Computed values

1. low-density amorphous structure of InGaZnO4 at 5.53 grams per cubic centimetre, In atom (bonded to 5 O; to 6 O without the defect; 2.44 Å from the defect) at an O vacancy holding two H (charge +2; as one H on metal and a hydroxyl; the missing O was bonded to 3 In and 1 Ga; nearest metals Ga at 1.9 Å, In at 2.3 Å, In at 2.4 Å, In at 2.6 Å and In at 3.5 Å): DFT-r2SCAN (remark: not checked against measurements; a learned potential made the glass; includes a lasting rearrangement of the glass; without the cell's charged background, about 0.2 eV higher per unit of positive charge; with the core hole its sign may differ) In 1s binding energy shift in the initial-state approximation, relative to the In mean in the pristine film -0.01 eV, initial-state chemical shift of the In 1s XPS binding energy from the same atom's defect-free value 0.02 eV
2. bixbyite In2O3 (Ia-3, cubic), carbon on the oxygen site, charge +4, C relaxed off the site, like an interstitial beside a vacancy: DFT-PBEsol interatomic distance between C and the closest of the oxygen atoms neighboring it or its unrelaxed position 1.28 Å, interatomic distance from C to its 2nd nearest O among the neighbours of C and of its original site 1.30 Å, interatomic distance between C and the closest of the indium atoms neighboring it or its unrelaxed position 2.23 Å, interatomic distance from C to its 2nd nearest In among the neighbours of C and of its original site 2.64 Å, distance r(C–In) to the 3rd nearest of the In atoms adjacent to C or to its site before relaxation 3.00 Å, C–In distance (4th nearest In among the neighbors of C and of its original site) 3.17 Å
3. Zn-doped polar orthorhombic ZrO2 (Pca2₁) with Zn on 9.38% of cation sites and charge-compensating vacancies on 4.69% of O sites, stress-free, one quasi-random Zr29Zn3O61 cell: DFT-HSE06 (remark: not checked against measurements) computed energy band gap (counting any defect levels) 5.15 eV
4. a-In-Ga-O (cation ratio In:Ga = 1:5), O atom (of a hydroxyl; neighbours Ga at 1.98 Å (which has 5 O), Ga at 2.24 Å (5 O), In at 2.27 Å (6 O); H at 0.973 Å; 0.97 Å from the defect) at interstitial H (charge -1; as a hydroxyl; nearest metals Ga at 2.5 Å, In at 2.5 Å, Ga at 2.5 Å, Ga at 2.8 Å and In at 2.9 Å): LAK on r2SCAN geometries (remark: such values missed their lab check; a learned potential made the glass; metals trap two of the electrons, and in HSE06 such forms are almost never as stable as charge +1) electric quadrupole coupling constant C_Q of the O-17 nucleus -6.75 MHz, quadrupolar asymmetry parameter ηQ 0.18
5. unsupported 10-cation-layer slab model of the rutile (P42/mnm) TiO2 (001) surface, 2×2 cell, with 4 H2O taken up on each face per 84 Å² cell: r2SCAN+rVV10 (remark: not checked against measurements) layer-resolved ECoN averaged over both slab faces, cation layer 1 from the surface 4.65, layer-resolved ECoN averaged over both slab faces, cation layer 2 from the surface 5.3, layer-resolved ECoN averaged over both slab faces, cation layer 3 from the surface 5.7, layer-resolved ECoN averaged over both slab faces, cation layer 4 from the surface 5.8, layer-resolved ECoN averaged over both slab faces, cation layer 5 from the surface 5.8
6. InH⁻ + H2O channel of dissociative attachment to InH(OH2) in the gas phase: B2GP-PLYP-D3(BJ)//ωB97X-D3(BJ) (remark: not checked against measurements) thermochemical threshold at 0 K 0.02 eV
7. unsupported (110) nanosheet comprising 2 cationic layers of t-Hf0.5Zr0.5O2 (P42/nmc), indexed on a 3.6 × 3.6 × 5.2 Å cell, Hf and Zr in alternate planes, bare, held to its symmetry: r2SCAN+rVV10 (remark: not checked against measurements; keeps its phase only while its symmetry is held) E_surf (mean of both faces) 3.26 J/m^2, E_rel (reference: bulk monoclinic P21/c) 2760.1 meV per cation, excess energy over the most stable geometry identified for the same slab 1386 meV per cation, unsigned vacuum potential jump ΔV_vac between opposite faces 0.00 eV
8. IrV2B2 (Pnnm, orthorhombic), r2SCAN structure, axes c < a < b: DFT-r2SCAN ⟨vF⟩ 3.27 ×10⁵ m/s
9. gas-phase dissociative electron attachment e⁻ + BMe2(NEt2) → BMe2 + NEt2⁻: B2GP-PLYP-D3(BJ)//ωB97X-D3(BJ) (remark: not checked against measurements) thermochemical threshold at 0 K 4.56 eV
10. gas-phase electron–RuClBr2 collision process yielding the RuClBr⁺ fragment ion, a neutral Br atom and 2 free electrons: r2SCAN-D4//ωB97X-D3(BJ) (remark: not checked against measurements) thermochemical threshold at 0 K 11.59 eV
11. Nb(110) with its terrace covered by 4.9 Cl per nm², etch step *NbO + *Cl → NbOCl(g) (the Nb is an adatom, and takes Cl from the terrace), 1.23 nm² cell: RPBE//r2SCAN+rVV10 (remark: not checked against measurements; its electronic state is in doubt; the saddle may be that of another motion) activation barrier 0.32 eV, reverse activation barrier relative to the adsorbed products 0.40 eV
12. a-Ta2O5 with a surface OH coverage of 4.7 per nm², reaction C5H13O2Si* + H2O → C5H14O3Si + H* at a full inhibitor layer of trimethoxy(propyl)silane (bound by Si(nPr)(OMe)3 + H* → SiC5H13O2* + CH4O; 1.6 per nm²), 1.27 nm² cell, gas at 10 Pa: transition-state theory on r2SCAN+rVV10 (remark: this method missed its lab check on layers' densities and losses; one patch of a glass that a learned potential made; other bonds change too; the loss may only thin the layer; the slab has a lower form; with estimated vibrations) common logarithm of the net per-site reaction rate in s⁻¹ at 150 °C, competition from other reactions ignored -21.2, common logarithm of the net per-site reaction rate in s⁻¹ at 250 °C, competition from other reactions ignored -17.0, common logarithm of the net per-site reaction rate in s⁻¹ at 350 °C, competition from other reactions ignored -14.1, common logarithm of the net per-site reaction rate in s⁻¹ at 450 °C, competition from other reactions ignored -12.0
13. reaction Ru(CH2CHCHCH2)(PhEt)* → Ru(cyclo[C(CH2CH2)CHCHCHCHCH])(CH2CHCHCH2)* + H* on Ru(10-15), PhEt: ethylbenzene: harmonic transition-state theory on rev-vdW-DF2 (remark: this method missed its lab check on barriers; a bond is so stretched that an adsorbate may be little more than its pieces; DFT didn't follow the whole path; further bonds break past the saddle) base-10 logarithm of the per-site reverse rate constant in s⁻¹ at 300 °C and unit coverages -5.6
14. dissociative electron attachment to gas-phase SiClBrI yielding Cl⁻ and SiBrI: r2SCAN-D4//ωB97X-D3(BJ) (remark: not checked against measurements) thermochemical threshold at 0 K -0.40 eV
15. NH2/OH/NH-terminated amorphous Si2N2O (1.7, 3.4 and 3.4 groups/nm², respectively), reaction O-H* + SiMe3(NMe2) → O-SiMe3* + HNMe2 (SiMe3(NMe2) = (dimethylamino)trimethylsilane), 1.18 nm² cell, gas at 10 Pa: transition-state theory on ωB97M-V//r2SCAN+rVV10 (remark: r2SCAN+rVV10 missed its lab check on sticking probabilities; its edge-sharing tetrahedra may be unusually reactive; one patch of a glass that a learned potential made; the slab has a lower form) Arrhenius activation energy for reaction from the adsorbed state (250 °C) 0.57 eV, log10 of the forward rate constant from the adsorbed state (s⁻¹) at 250 °C 5.9, common logarithm of the rate coefficient for the reverse process (per second) at 250 °C -0.3, log10 γ (γ = reaction probability per collision) at 250 °C -5.2
16. a-In-Zn-O (cation ratio In:Zn = 1:3), O atom (bonded to 1 In and 3 Zn at 2.02 to 2.17 Å) (the higher in coupling of 2 such), defect-free, quenched sample 4: LAK on r2SCAN geometries (remark: such values missed their lab check; a learned potential made the glass) electric quadrupole coupling constant C_Q of the O-17 nucleus 3.20 MHz
17. amorphous Al2O3 capped with amorphous HfO2, O atom (bonded to 1 Al at 1.74 Å and 2 Hf at 1.99 to 2.76 Å; 3.2 Å from the defect's centre; 1.3 Å into the amorphous Al2O3 from the interface) at an O vacancy (charge -2; 0.5 Å into the amorphous Al2O3 from the interface) in a stack: DFT-HSE06 (remark: one small model of the interface) q_IAO(O) in the ground state -0.81 e
18. wurtzite GaN with La on 16.7% of the cation sites, (0001) film at +1% biaxial strain, one quasi-random Ga40La8N48 cell, uniform polarization reversal through the layered hexagonal structure: r2SCAN+rVV10 (remark: not checked against measurements) activation barrier for ferroelectric switching 422.7 meV per formula unit, relative energy of the reversed state (initial state = 0, dopants not redistributed) 8.8 meV per formula unit, c-axis spontaneous polarization, half the polarization change on switching 116.3 μC/cm²
19. gas-phase reaction Hf(CH3O)3Cp + C6H5OH → Hf(OC6H5)(CH3O)2Cp + CH3OH, second reactant: a molecular model of a phenolic hydroxyl; surface modeled: an oxidised carbon mask, or a resist: ωB97X-D3(BJ) entropy of activation at 298 K and 1 bar (singlet pathway, from separated reactants) -208.2 J/(mol K), zero-point energy correction to the activation enthalpy from separated reactants (singlet pathway) -4.4 kJ/mol
20. zinc blende GaSb (F-43m, cubic), tin on the antimony site, with the pure elements as reservoirs: rev-vdW-DF2 with HSE06 band edges (remark: an unsure finite-size correction; not checked against measurements) formation energy ΔEf with the Fermi level at the center of the bandgap 0.39 eV, q minimizing the formation energy E_f(q) at EF = Eg/2 above the VBM -1 e
21. gaseous AlH(OSiMe3), name: hydrido(trimethylsiloxo)aluminium: ωB97M-V//ωB97X-D3(BJ) energy change of the cation on relaxation from the neutral geometry (with rearrangement) -1.21 eV, negative-ion energy change on relaxing from the neutral's geometry -0.43 eV
22. 4L MoS2 (AbA/BcB/CaC/AbA), sites lettered from the bottom, anions in capitals: rev-vdW-DF2 (remark: not checked against measurements) VBM relative to the vacuum level above -5.626 eV, conduction band edge with respect to the vacuum level above the slab -4.660 eV
23. a-SiO2 with a surface OH coverage of 4.1 per nm², reaction W(CO)6 → W(CO)5* + CO at a full inhibitor layer of (dimethylamino)trimethylsilane (bound by SiMe3(NMe2) + H* → SiC3H9* + C2H7N; 2.8 per nm²), less one molecule per cell,, 1.45 nm² cell, gas at 10 Pa: transition-state theory on HSE06-D3(BJ)//r2SCAN+rVV10 (remark: not checked against measurements; one patch of a glass that a learned potential made; the slab has a lower form; with estimated vibrations) common logarithm of the net per-site reaction rate in s⁻¹ at 150 °C, competition from other reactions ignored -13.3, common logarithm of the net per-site reaction rate in s⁻¹ at 250 °C, competition from other reactions ignored -10.9, common logarithm of the net per-site reaction rate in s⁻¹ at 350 °C, competition from other reactions ignored -9.2
24. the reaction CHC* → C2* + H* on Rh(211): RPBE//rev-vdW-DF2 Ea from the adsorbed reactant 1.13 eV
25. gas-phase dissociative ionization e⁻ + SiH3(hfac) → SiH3 + hfac⁺ (rearranged) + 2 e⁻, hfac: hexafluoroacetylacetonato: r2SCAN-D4//ωB97X-D3(BJ) (remark: not checked against measurements) thermochemical threshold at 0 K 13.92 eV
26. substitutional Na on the In site in freestanding InSe monolayer: r2SCAN+rVV10 + spin-orbit coupling (remark: such values missed their lab check) (2-/-) thermodynamic transition level above the valence band edge 2.04 eV, (2-/-) thermodynamic transition level below the conduction band edge 0.00 eV, (-1/-2) charge transition level relative to the vacuum level -4.20 eV
27. gas-phase dissociative electron attachment e⁻ + CH2NH2 → CH2=NH + H⁻, parent molecule: aminomethyl radical: PBE0-D3(BJ)//ωB97X-D3(BJ) (remark: not checked against measurements) thermochemical threshold at 0 K 1.16 eV
28. amorphous In-Ga-Zn oxide (In:Ga:Zn = 5:1:3), 8 Ga atoms, defect-free, quenched sample 4: DFT-r2SCAN (remark: not checked against measurements; a learned potential made the glass) rms deviation of per-atom initial-state Ga 1s shifts from their mean 0.13 eV, lowest initial-state Ga 1s BE shift relative to the site average -0.16 eV, initial-state EB,max − ⟨EB⟩ for the Ga 1s level of these atoms 0.16 eV
29. Si(111), with one H on each top Si atom, O atom (in OH; bonded to H, and to Si of the surface; one of 2 alike) of reacted H2O2 (split into 2 × OH (on Si)), coverage 0.87 per nm²: HSE06 ΔSCF on r2SCAN+rVV10 geometries (remark: other products may be lower) binding energy Eb of the oxygen 1s level with respect to the vacuum level of the surface without adsorbates (calibrated to one measured line) 536.57 eV
30. AlTi2C (P63/mmc, hexagonal), vacancy-assisted copper migration, on Al's site, paired with a vacancy of Al: RPBE on r2SCAN geometries (remark: not checked against measurements) solute–vacancy binding enthalpy at 0 K (positive when the pair is bound) 0.12 eV
31. Ni-rich antiphase boundary formed on (1 0 0) between domains of CsCl-type NiAl displaced by 1/2[1 -1 1]: RPBE (remark: not checked against measurements) antiphase domain boundary energy at the elemental aluminum chemical potential 2.299 J/m^2
32. N on O's site in amorphous In-Ga-Zn oxide (In:Ga:Zn = 3:1:2), at an O site originally bonded to Ga at 1.80 Å, In at 2.07 Å, In at 2.24 Å: DFT-HSE06 (remark: a learned potential made the glass; not checked against measurements, and a related check on crystals missed; a single hole may be bound too weakly; one site in one model) (0/+) thermodynamic transition level below the conduction band edge 0.11 eV, (-/0) thermodynamic transition level below the conduction band edge 0.50 eV, (0/+) thermodynamic transition level above the valence band edge 2.11 eV, (-/0) thermodynamic transition level above the valence band edge 1.71 eV